Relaxed structures from a DFT study of an N vacancy near the interface of Si3N4 on Si(111)

They can include metastable forms and reference structures, such as a clean host or a free molecule. Learned potentials proposed many of the starting structures, and made any amorphous part.

A periodic cell (H25N82Si172, charge -1), relaxed in r2SCAN:
279
Lattice="11.5491 0 0 0 13.3358 0 -0.9832 0.6514 26.3475" pbc="T T T"
Si 7.447 6.491 0.446
Si 1.622 3.383 0.48
Si 11.155 6.668 0.472
Si 3.636 6.919 0.564
Si 11.234 0.302 0.731
Si 5.288 3.592 0.697
Si 1.81 10.17 0.672
Si 5.716 10.208 0.701
Si 3.502 0.178 0.759
Si 9.338 10.231 0.926
Si 9.355 3.374 0.995
Si 7.501 0.177 1.135
Si 1.66 5.684 1.179
Si 11.331 8.991 1.258
Si 7.49 8.847 1.385
Si 5.457 5.754 1.527
Si 3.712 9.094 1.461
Si 1.585 12.389 1.493
Si 5.476 12.402 1.543
Si 3.493 2.376 1.564
Si 7.269 2.47 1.601
Si 9.333 5.654 1.596
Si 11.336 2.405 1.716
Si 9.44 12.415 1.804
Si 1.67 5.696 3.669
Si 11.323 9.017 3.719
Si 7.446 8.989 3.79
Si 3.64 9.058 3.821
Si 3.553 2.393 3.912
Si 7.381 2.424 3.941
Si 9.345 5.719 3.932
Si 5.509 5.753 3.89
Si 1.629 12.4 3.865
Si 5.482 12.416 3.887
Si 11.301 2.387 4.025
Si 9.421 12.397 4.085
Si 1.69 7.912 4.542
Si 3.562 4.624 4.639
Si 9.391 7.957 4.624
Si 3.569 11.277 4.62
Si 7.415 11.256 4.61
Si 1.664 1.262 4.748
Si 5.479 1.294 4.716
Si 7.409 4.631 4.718
Si 11.309 4.636 4.654
Si 5.524 7.961 4.686
Si 11.328 11.214 4.689
Si 9.323 1.312 4.754
Si 1.679 7.922 6.94
Si 3.573 4.609 7.03
Si 11.267 4.621 7.019
Si 5.502 7.971 7.04
Si 9.357 7.955 6.987
Si -0.245 11.281 7.027
Si 3.58 11.29 6.967
Si 7.398 11.294 6.988
Si 1.661 1.283 7.093
Si 5.498 1.303 7.069
Si 9.318 1.298 7.104
Si 7.418 4.631 7.062
Si 1.676 10.158 7.733
Si 9.338 10.189 7.719
Si 1.626 3.525 7.847
Si -0.26 6.841 7.758
Si 3.589 6.82 7.808
Si 7.417 6.855 7.81
Si 5.484 10.202 7.821
Si -0.283 13.524 7.846
Si 3.593 13.487 7.812
Si 5.512 3.524 7.887
Si 9.328 3.515 7.877
Si 7.388 13.505 7.889
Si 9.334 10.2 10.041
Si -0.276 6.835 10.103
Si 1.671 10.199 10.06
Si 3.604 13.493 10.146
Si 1.595 3.535 10.218
Si 3.602 6.797 10.176
Si 7.385 6.849 10.162
Si 5.475 10.215 10.19
Si -0.289 13.564 10.217
Si 5.55 3.518 10.283
Si 9.28 3.493 10.255
Si 7.374 13.517 10.29
Si -0.275 9.091 10.724
Si 3.562 2.396 10.833
Si 9.318 5.754 10.897
Si 3.539 9.035 10.851
Si 7.431 9.09 10.853
Si 1.665 12.424 10.892
Si 9.342 12.382 10.903
Si 1.639 5.775 10.986
Si -0.344 2.459 11.105
Si 5.518 5.738 11.137
Si 5.444 12.399 11.141
Si 7.412 2.359 11.262
Si -0.295 9.086 13.012
Si 3.512 2.407 13.123
Si 9.298 5.828 13.223
Si 3.458 9.057 13.163
Si 7.389 9.118 13.173
Si 9.363 12.337 13.23
Si 1.642 12.488 13.231
Si 1.706 5.827 13.361
Si -0.41 2.579 13.531
Si 5.559 5.752 13.594
Si 5.355 12.395 13.587
Si 7.382 2.287 13.821
Si 9.348 8.076 13.918
Si -0.201 11.247 13.9
Si 1.552 1.425 14.009
Si 5.434 8.125 14.011
Si 7.403 11.293 14.034
Si 3.558 4.545 14.079
Si 1.51 8.062 14.079
Si -0.305 5.038 14.204
Si 3.371 11.149 14.162
Si 9.494 1.016 14.378
Si 5.187 1.317 14.375
Si 7.596 4.644 14.389
H 7.587 11.137 15.516
N 9.693 8.241 15.626
N 5.468 8.822 15.592
N 0.216 11.178 15.617
N 1.654 1.641 15.741
N 3.323 4.028 15.698
N -0.576 5.839 15.832
N 1.056 8.39 15.812
N 3.03 10.472 15.798
N 9.885 13.443 15.887
N 4.452 1.399 16.01
N 8.061 4.765 16.084
H 6.312 8.623 16.126
H 9.33 9.08 16.072
H 1.415 0.843 16.342
Si 3.063 2.406 16.304
Si -0.424 7.594 16.348
Si 1.384 10.067 16.328
H -0.373 3.037 16.564
Si 4.429 9.74 16.607
N 6.863 2.167 16.73
Si 9.703 4.953 16.672
Si -0.458 12.336 16.69
H 7.771 1.725 16.8
N 10.229 3.302 16.821
Si 7.022 3.852 17.236
Si 8.842 13.027 17.246
Si 5.562 1.167 17.336
Si 3.941 4.462 17.265
H 3.393 7.804 17.45
N 5.56 4.551 17.462
N 5.373 10.84 17.518
H 8.215 7.642 17.565
H 3.552 12.453 17.595
H 2.001 5.61 17.674
Si 6.453 12.263 17.653
N 0.794 13.038 17.701
N 3.818 8.664 17.792
N 9.907 11.775 17.76
N 3.079 2.987 17.909
N 2.949 5.66 18.033
N 1.06 10.362 18.026
N -0.668 8.102 18.087
H 0.445 0.527 18.186
N 9.667 5.721 18.214
Si 9.625 2.619 18.263
N 9.307 0.944 18.377
Si 9.316 7.352 18.468
N 8.071 10.123 18.5
N 3.304 12.132 18.525
N 8.139 3.52 18.599
Si 1.646 11.894 18.715
H 10.332 5.335 18.874
N 4.954 1.539 19.058
H 0.158 3.383 19.087
Si 0.137 9.314 19.06
Si 9.274 11.06 19.149
Si 4.661 11.231 19.125
Si 4.529 8.425 19.314
N -0.612 2.806 19.404
N 6.194 8.083 19.385
N 6.027 12.272 19.353
H 7.299 1.039 19.517
Si 3.634 2.631 19.457
Si 3.096 5.641 19.74
Si 7.429 9.221 19.664
Si 8.66 0.592 19.927
H 1.542 1.737 19.959
Si 7.788 4.153 20.128
N 3.741 7.182 20.136
N 8.532 7.652 20.066
N 10.458 10.122 20.074
Si 5.564 13.695 20.149
N 6.601 5.395 20.248
N 4.291 9.888 20.245
N 4.023 4.205 20.276
N 8.634 12.263 20.314
N 1.264 9.009 20.362
N 1.535 11.957 20.443
N 2.357 2.006 20.504
N 1.554 6.131 20.545
Si 6.88 6.985 20.476
Si 2.25 7.703 20.849
N 9.284 4.484 20.912
H 9.136 7.753 20.887
Si 10.37 3.119 20.972
N 9.155 1.781 21.116
N 6.779 3.245 21.22
Si 5.503 4.409 21.196
N 7.249 9.89 21.226
N 4.419 12.881 21.222
Si 1.396 10.484 21.381
N 6.533 0.711 21.566
Si 2.809 12.492 21.59
Si 7.814 11.483 21.702
N 0.337 3.899 21.768
Si 10.281 10.06 21.81
Si 0.694 5.558 21.899
Si 7.612 1.967 21.957
Si 3.845 9.672 22.008
Si 2.066 1.94 22.209
N 6.544 7.327 22.153
N 2.79 10.928 22.329
N 2.799 8.263 22.387
Si 9.439 5.011 22.5
N -0.815 6.173 22.532
Si 5.523 13.102 22.536
Si 6.642 8.95 22.551
N 0.211 10.404 22.556
N 9.183 11.131 22.62
N 2.456 13.661 22.739
N 9.66 8.662 22.789
N 5.197 4.969 22.861
N 6.601 11.89 22.988
H 2.656 5.487 23.059
N 5.127 9.553 23.073
N 0.599 1.893 23.188
N 3.339 2.675 23.241
N 8.073 5.486 23.313
N 1.736 5.875 23.271
N 9.955 3.59 23.395
Si 6.47 6.089 23.382
Si 0.1 3.502 23.47
N 7.825 1.892 23.657
Si 10.525 7.441 23.667
Si 2.03 7.536 23.768
Si 8.954 9.891 23.806
Si 3.322 1.05 24.007
Si 4.401 3.834 23.988
N 4.979 13.867 23.989
N 7.332 9.516 24.094
Si 6.006 10.656 24.062
N 0.472 8.171 24.156
Si 0.242 9.912 24.201
Si 6.366 1.499 24.536
Si 9.129 2.652 24.579
Si 0.598 1.695 24.894
N 5.606 2.955 24.859
N 10.22 10.144 24.932
Si 8.373 5.681 24.993
H 3.953 7.97 24.978
H 2.082 11.156 24.993
N 9.707 6.844 25.139
N 0.641 3.477 25.15
H 6.291 3.627 25.203
N 6.749 6.428 25.152
N 3.009 7.648 25.175
H 4.972 12.253 25.197
H 3.376 5.547 25.308
N 1.18 10.806 25.29
H 10.183 11.087 25.302
N 2.178 0.975 25.368
N 10.361 1.453 25.352
N 3.887 4.675 25.384
N 5.114 11.256 25.372
N 8.551 4.018 25.594
H 7.674 13.305 25.595
N 7.079 0.748 25.85
H 8.17 11.276 25.838

A periodic cell (H25N82Si172, charge -1), relaxed in r2SCAN:
279
Lattice="11.5491 0 0 0 13.3358 0 -0.9832 0.6514 26.3475" pbc="T T T"
Si 7.445 6.493 0.446
Si 1.623 3.384 0.482
Si 11.155 6.67 0.47
Si 3.635 6.922 0.562
Si 11.233 0.304 0.733
Si 5.286 3.594 0.697
Si 1.807 10.173 0.667
Si 5.713 10.209 0.701
Si 3.502 0.179 0.759
Si 9.336 10.233 0.924
Si 9.353 3.378 0.999
Si 7.499 0.178 1.138
Si 1.659 5.685 1.176
Si 11.33 8.993 1.251
Si 7.489 8.848 1.383
Si 5.455 5.756 1.525
Si 3.708 9.096 1.458
Si 1.584 12.39 1.492
Si 5.474 12.403 1.543
Si 3.493 2.377 1.564
Si 7.266 2.471 1.601
Si 9.332 5.657 1.596
Si 11.334 2.407 1.716
Si 9.439 12.416 1.804
Si 1.669 5.698 3.665
Si 11.322 9.019 3.714
Si 7.445 8.989 3.787
Si 3.638 9.059 3.817
Si 3.552 2.394 3.91
Si 7.38 2.425 3.941
Si 9.344 5.722 3.93
Si 5.508 5.754 3.887
Si 1.628 12.401 3.864
Si 5.481 12.416 3.886
Si 11.3 2.389 4.024
Si 9.42 12.396 4.084
Si 1.688 7.913 4.539
Si 3.56 4.626 4.635
Si 11.308 4.638 4.65
Si 9.391 7.959 4.622
Si 3.567 11.278 4.617
Si 7.414 11.255 4.606
Si 1.663 1.263 4.746
Si 5.477 1.295 4.713
Si 7.408 4.633 4.715
Si 5.522 7.962 4.682
Si 11.327 11.214 4.687
Si 9.322 1.312 4.751
Si 1.678 7.922 6.936
Si 3.569 4.612 7.023
Si 11.268 4.624 7.014
Si 5.5 7.97 7.035
Si 9.358 7.956 6.985
Si -0.246 11.281 7.026
Si 3.578 11.289 6.963
Si 7.396 11.29 6.981
Si 1.659 1.283 7.09
Si 5.496 1.302 7.064
Si 9.319 1.298 7.099
Si 7.418 4.633 7.058
Si 1.675 10.157 7.731
Si 9.337 10.189 7.717
Si 1.624 3.526 7.842
Si -0.26 6.842 7.758
Si 3.587 6.821 7.806
Si 7.416 6.857 7.806
Si 5.482 10.2 7.815
Si -0.284 13.524 7.844
Si 3.591 13.486 7.807
Si 5.509 3.526 7.874
Si 9.329 3.516 7.868
Si 7.387 13.501 7.876
Si 9.333 10.199 10.04
Si -0.274 6.836 10.103
Si 1.669 10.198 10.056
Si 3.601 13.491 10.14
Si 1.592 3.539 10.214
Si 9.293 3.499 10.245
Si 3.6 6.798 10.175
Si 7.386 6.851 10.157
Si 5.473 10.211 10.183
Si -0.289 13.565 10.214
Si 5.537 3.528 10.266
Si 7.373 13.5 10.272
Si -0.276 9.092 10.724
Si 3.557 2.395 10.823
Si 9.317 5.757 10.896
Si 3.536 9.035 10.85
Si 7.429 9.091 10.853
Si 1.664 12.421 10.889
Si 9.344 12.381 10.902
Si 1.64 5.775 10.99
Si -0.339 2.458 11.11
Si 5.519 5.742 11.134
Si 5.44 12.393 11.131
Si 7.408 2.357 11.196
Si -0.297 9.091 13.012
Si 3.504 2.418 13.111
Si 9.3 5.831 13.22
Si 3.455 9.057 13.163
Si 7.387 9.121 13.173
Si 9.364 12.346 13.23
Si 1.64 12.486 13.227
Si 1.708 5.83 13.367
Si -0.399 2.587 13.538
Si 5.564 5.756 13.59
Si 5.355 12.382 13.573
Si 7.399 2.304 13.69
Si 9.346 8.079 13.914
Si -0.206 11.253 13.902
Si 1.56 1.419 14.012
Si 5.431 8.128 14.013
Si 7.406 11.297 14.034
Si 3.566 4.55 14.082
Si 1.505 8.067 14.081
Si -0.305 5.042 14.206
Si 3.365 11.147 14.164
Si 5.177 1.305 14.33
Si 9.502 1.03 14.37
Si 7.599 4.636 14.374
H 7.58 11.145 15.517
N 9.687 8.241 15.622
N 5.458 8.822 15.594
N 0.201 11.191 15.619
N 1.702 1.621 15.738
N 3.356 4.022 15.698
N -0.583 5.84 15.83
N 1.046 8.398 15.81
N 3.019 10.473 15.799
H 7.156 1.823 15.895
N 9.868 13.479 15.886
N 4.512 1.403 15.988
N 8.072 4.692 16.065
H 6.301 8.627 16.131
H 9.326 9.082 16.067
Si 3.107 2.395 16.295
Si -0.431 7.596 16.347
Si 1.369 10.077 16.329
H 1.424 0.849 16.357
H -0.329 3.062 16.626
Si 4.412 9.729 16.614
Si 9.706 4.936 16.67
Si -0.491 12.351 16.69
N 10.255 3.3 16.835
N 6.987 2.049 16.873
Si 7.059 3.781 17.253
Si 3.981 4.443 17.269
Si 8.81 13.107 17.255
Si 5.576 1.123 17.357
N 5.601 4.506 17.466
H 3.381 7.784 17.455
N 5.356 10.814 17.537
H 8.209 7.669 17.556
H 3.55 12.445 17.593
H 2.04 5.597 17.657
N 9.864 11.8 17.739
Si 6.451 12.229 17.665
N 0.771 13.045 17.703
N 3.799 8.649 17.792
N 3.112 2.967 17.901
N 2.981 5.64 18.033
N 1.049 10.367 18.026
N 10.873 8.104 18.083
H 0.405 0.517 18.202
N 9.641 5.726 18.2
Si 9.625 2.608 18.265
N 9.378 0.934 18.426
Si 9.305 7.358 18.459
N 8.048 10.139 18.497
N 3.294 12.136 18.525
N 8.154 3.519 18.625
Si 1.633 11.903 18.712
H 10.242 5.309 18.901
N 4.981 1.532 19.061
H 0.148 3.426 19.095
Si 0.127 9.317 19.058
Si 9.261 11.076 19.135
Si 4.646 11.226 19.132
Si 4.521 8.422 19.313
N -0.606 2.828 19.407
N 6.187 8.085 19.384
N 6.022 12.252 19.368
H 7.327 1.028 19.523
Si 3.652 2.621 19.457
Si 3.104 5.634 19.743
Si 7.418 9.228 19.661
Si 8.691 0.591 19.947
H 1.544 1.765 19.949
Si 7.794 4.159 20.142
N 3.739 7.178 20.139
N 8.525 7.659 20.058
N 10.446 10.128 20.063
N 4.276 9.883 20.248
Si 5.577 13.683 20.157
N 4.033 4.198 20.277
N 6.603 5.396 20.255
N 8.633 12.261 20.324
N 1.255 9.006 20.359
N 1.532 11.959 20.442
N 2.366 2.003 20.499
N 1.556 6.125 20.542
Si 6.876 6.988 20.475
Si 2.245 7.701 20.845
N 9.29 4.49 20.921
H 9.132 7.76 20.877
Si 10.375 3.124 20.974
N 9.168 1.784 21.14
N 6.786 3.246 21.231
Si 5.508 4.407 21.202
N 7.243 9.89 21.227
N 4.419 12.887 21.229
Si 1.392 10.485 21.377
N 6.539 0.71 21.574
Si 2.807 12.494 21.59
Si 7.809 11.483 21.703
N 0.342 3.898 21.775
Si 10.273 10.065 21.802
Si 0.697 5.558 21.901
Si 7.62 1.967 21.965
Si 3.837 9.671 22.01
Si 2.064 1.944 22.207
N 6.541 7.329 22.153
N 2.784 10.93 22.329
N 2.792 8.264 22.384
Si 9.443 5.016 22.509
N -0.811 6.175 22.534
N 0.204 10.406 22.55
Si 5.523 13.105 22.543
Si 6.636 8.95 22.55
N 9.177 11.13 22.622
N 2.454 13.664 22.739
N 9.657 8.663 22.785
N 5.197 4.97 22.864
N 6.597 11.889 22.992
H 2.659 5.492 23.061
N 5.121 9.552 23.075
N 0.598 1.894 23.191
N 3.338 2.677 23.242
N 8.073 5.49 23.316
N 1.737 5.877 23.273
N 9.958 3.601 23.41
Si 6.47 6.091 23.382
Si 0.102 3.504 23.476
N 7.825 1.897 23.666
Si 10.525 7.445 23.664
Si 2.027 7.539 23.767
Si 8.95 9.889 23.804
Si 3.32 1.053 24.006
Si 4.399 3.836 23.99
N 4.978 13.872 23.994
N 7.327 9.514 24.095
Si 6.001 10.655 24.063
N 0.469 8.176 24.156
Si 0.237 9.916 24.196
Si 6.365 1.503 24.541
Si 9.13 2.658 24.585
Si 0.599 1.694 24.896
N 5.604 2.959 24.865
N 10.215 10.144 24.931
Si 8.371 5.685 24.995
H 3.951 7.974 24.975
H 2.074 11.167 24.985
N 9.706 6.848 25.139
N 0.646 3.476 25.155
H 6.29 3.632 25.203
N 6.748 6.43 25.153
N 3.007 7.653 25.174
H 4.97 12.254 25.197
H 3.371 5.549 25.309
N 1.174 10.812 25.285
H 10.177 11.09 25.295
N 2.178 0.974 25.369
N 10.361 1.456 25.356
N 3.884 4.678 25.385
N 5.109 11.256 25.373
N 8.548 4.023 25.6
H 7.67 13.305 25.597
H 8.166 11.279 25.837
N 7.075 0.748 25.854

A periodic cell (H25N82Si172, charge +1), relaxed in r2SCAN:
279
Lattice="11.5491 0 0 0 13.3358 0 -0.9832 0.6514 26.3475" pbc="T T T"
Si 7.441 6.506 0.449
Si 1.619 3.393 0.495
Si 11.157 6.685 0.48
Si 3.635 6.936 0.572
Si 11.22 0.309 0.731
Si 5.286 3.608 0.696
Si 1.803 10.187 0.673
Si 5.705 10.213 0.702
Si 3.499 0.185 0.752
Si 9.332 10.237 0.924
Si 9.362 3.383 0.976
Si 7.487 0.182 1.136
Si 1.659 5.694 1.18
Si 11.329 9.002 1.269
Si 7.484 8.856 1.382
Si 5.454 5.765 1.529
Si 3.702 9.107 1.465
Si 1.578 12.403 1.489
Si 5.466 12.406 1.545
Si 3.496 2.383 1.558
Si 7.271 2.48 1.587
Si 9.331 5.661 1.587
Si 11.332 2.41 1.716
Si 9.428 12.422 1.8
Si 1.667 5.696 3.667
Si 11.319 9.018 3.723
Si 7.442 8.987 3.788
Si 3.634 9.061 3.824
Si 3.551 2.393 3.906
Si 7.381 2.426 3.931
Si 9.343 5.715 3.926
Si 5.506 5.754 3.892
Si 1.624 12.403 3.863
Si 5.475 12.413 3.886
Si 11.297 2.386 4.025
Si 9.415 12.396 4.081
Si 1.686 7.91 4.538
Si 3.559 4.622 4.632
Si 11.307 4.634 4.649
Si 9.387 7.953 4.617
Si 3.562 11.279 4.617
Si 7.41 11.253 4.601
Si 1.662 1.263 4.743
Si 5.478 1.293 4.703
Si 9.318 1.31 4.746
Si 7.407 4.63 4.712
Si 5.519 7.961 4.683
Si 11.323 11.216 4.683
Si 1.675 7.913 6.933
Si 3.567 4.603 7.021
Si 11.267 4.613 7.016
Si 9.355 7.945 6.982
Si 5.499 7.965 7.037
Si -0.251 11.274 7.022
Si 3.574 11.284 6.962
Si 7.394 11.283 6.977
Si 1.659 1.276 7.089
Si 5.496 1.294 7.056
Si 9.315 1.29 7.096
Si 7.416 4.623 7.056
Si 1.671 10.148 7.718
Si 9.333 10.179 7.71
Si 1.625 3.515 7.843
Si -0.262 6.831 7.752
Si 3.586 6.811 7.8
Si 7.413 6.846 7.801
Si 5.479 10.197 7.812
Si -0.286 13.516 7.837
Si 3.592 13.48 7.804
Si 5.506 3.514 7.867
Si 9.326 3.505 7.864
Si 7.384 13.493 7.871
Si 1.666 10.181 10.04
Si 9.328 10.183 10.033
Si -0.274 6.822 10.098
Si 3.602 13.476 10.14
Si 1.595 3.521 10.219
Si 9.29 3.484 10.242
Si 3.598 6.785 10.169
Si 7.384 6.837 10.154
Si 5.471 10.204 10.181
Si -0.291 13.549 10.209
Si 5.532 3.506 10.259
Si 7.37 13.486 10.271
Si -0.278 9.078 10.711
Si 3.56 2.374 10.836
Si 3.535 9.025 10.834
Si 7.423 9.076 10.845
Si 9.318 5.741 10.885
Si 1.663 12.4 10.869
Si 9.341 12.365 10.892
Si 1.64 5.76 10.984
Si -0.342 2.443 11.101
Si 5.516 5.718 11.116
Si 5.44 12.384 11.14
Si 7.402 2.34 11.192
Si -0.297 9.072 12.998
Si 3.518 2.378 13.133
Si 3.461 9.044 13.145
Si 9.31 5.81 13.21
Si 7.379 9.091 13.165
Si 9.356 12.319 13.217
Si 1.643 12.442 13.204
Si 1.709 5.818 13.363
Si -0.397 2.559 13.529
Si 5.554 5.72 13.573
Si 5.361 12.369 13.597
Si 7.407 2.281 13.697
Si 9.346 8.056 13.894
Si -0.214 11.233 13.891
Si 1.555 1.365 13.984
Si 5.423 8.086 13.991
Si 7.407 11.262 14.039
Si 3.55 4.517 14.082
Si 1.513 8.06 14.066
Si -0.298 5.022 14.204
Si 3.376 11.128 14.163
Si 7.604 4.612 14.342
Si 9.486 1.008 14.35
Si 5.204 1.29 14.387
H 7.59 11.088 15.524
N 9.69 8.226 15.61
N 5.417 8.712 15.606
N 0.18 11.186 15.62
N 1.695 1.523 15.723
N 3.322 3.984 15.719
N -0.571 5.842 15.839
N 1.058 8.395 15.807
N 3.028 10.458 15.805
H 7.086 1.595 15.946
N 9.815 13.479 15.896
H 9.4 9.123 15.991
N 4.564 1.443 16.087
N 8.093 4.672 16.07
H 6.244 8.476 16.149
Si 3.051 2.327 16.28
Si -0.417 7.6 16.323
Si 1.366 10.08 16.321
H 1.383 0.776 16.362
H -0.299 3.068 16.596
Si 4.385 9.648 16.606
Si 9.75 4.945 16.692
Si -0.53 12.349 16.675
N 7.13 1.869 16.926
N 10.32 3.324 16.911
Si 7.278 3.645 17.21
Si 3.928 4.325 17.283
Si 8.764 13.163 17.27
N 5.581 3.826 17.445
Si 5.452 2.017 17.469
H 3.334 7.744 17.466
H 3.555 12.542 17.544
H 2.327 5.919 17.556
H 8.23 7.827 17.555
N 5.368 10.657 17.581
N 9.83 11.803 17.744
N 0.726 13.053 17.69
N 3.731 8.613 17.797
N 3.09 2.896 17.919
Si 6.834 11.559 17.92
N 1.042 10.379 18.018
N 3.158 5.626 18.058
N -0.67 8.121 18.066
H 0.341 0.502 18.213
N 9.577 5.759 18.199
Si 9.737 2.591 18.335
Si 9.316 7.4 18.429
N 3.279 12.174 18.449
N 9.427 0.924 18.467
N 8.233 3.487 18.642
N 7.929 10.329 18.566
Si 1.621 11.923 18.679
H 10.046 5.319 18.985
Si 0.133 9.326 19.046
N 4.98 1.629 19.135
Si 4.594 11.268 19.084
H 0.167 3.466 19.226
Si 9.32 11.161 19.196
N 5.988 12.29 19.241
Si 4.493 8.459 19.307
N 6.172 8.108 19.356
H 7.332 1.032 19.475
Si 3.582 2.626 19.534
N -0.551 2.808 19.511
Si 7.39 9.237 19.69
Si 3.131 5.665 19.781
Si 8.687 0.623 19.97
H 1.455 1.848 19.965
N 8.512 7.742 20.016
Si 7.821 4.16 20.147
N 10.4 10.106 20.055
Si 5.627 13.702 20.097
N 6.604 5.396 20.181
N 3.743 7.215 20.165
N 4.26 9.926 20.221
N 4.031 4.212 20.276
N 8.626 12.293 20.35
N 1.242 9.028 20.356
N 1.538 11.976 20.407
N 2.297 2.02 20.511
N 1.571 6.14 20.541
Si 6.855 6.993 20.452
H 9.11 7.843 20.845
N 9.314 4.522 20.908
Si 2.235 7.731 20.861
Si 10.381 3.124 21.077
N 9.153 1.8 21.157
N 6.799 3.265 21.228
Si 5.519 4.417 21.2
N 7.24 9.918 21.224
N 4.43 12.921 21.159
Si 1.402 10.517 21.373
N 6.569 0.698 21.535
Si 2.814 12.537 21.552
Si 7.805 11.508 21.741
N 0.396 3.915 21.813
Si 10.271 10.066 21.821
Si 0.726 5.577 21.924
Si 7.611 1.972 21.978
Si 3.832 9.708 22
N 6.546 7.333 22.125
Si 2.025 1.974 22.225
N 2.795 10.98 22.308
N 2.779 8.317 22.385
Si 9.45 5.051 22.502
N -0.791 6.188 22.543
Si 6.633 8.956 22.549
N 0.207 10.43 22.538
Si 5.514 13.125 22.504
N 9.176 11.137 22.63
N 2.457 13.692 22.708
N 5.203 4.985 22.848
N 9.654 8.67 22.779
N 6.578 11.905 22.983
H 2.692 5.541 23.078
N 5.122 9.566 23.051
N 0.568 1.89 23.198
N 3.316 2.704 23.233
N 9.952 3.571 23.329
N 8.084 5.515 23.307
N 1.767 5.924 23.277
Si 6.476 6.103 23.386
Si 0.107 3.511 23.497
N 7.811 1.897 23.666
Si 10.535 7.461 23.675
Si 2.038 7.581 23.781
Si 8.947 9.893 23.817
N 4.969 13.893 23.947
Si 3.311 1.069 23.992
Si 4.388 3.852 23.988
N 0.474 8.206 24.149
N 7.319 9.524 24.082
Si 5.989 10.666 24.061
Si 0.242 9.945 24.199
Si 6.348 1.504 24.54
Si 9.129 2.656 24.566
N 5.591 2.964 24.847
Si 0.58 1.69 24.904
N 10.217 10.153 24.925
Si 8.378 5.705 24.997
H 3.958 8.019 24.996
H 2.07 11.205 24.995
N 6.75 6.445 25.143
N 9.711 6.869 25.137
N 0.626 3.482 25.161
H 6.267 3.634 25.212
N 3.015 7.689 25.182
H 4.96 12.258 25.198
N 10.345 1.459 25.345
H 3.384 5.577 25.307
N 1.172 10.841 25.285
H 10.169 11.087 25.316
N 2.172 0.981 25.355
N 3.891 4.702 25.378
N 5.091 11.259 25.364
N 8.577 4.034 25.569
H 7.654 13.3 25.592
N 7.044 0.732 25.844
H 8.165 11.275 25.831
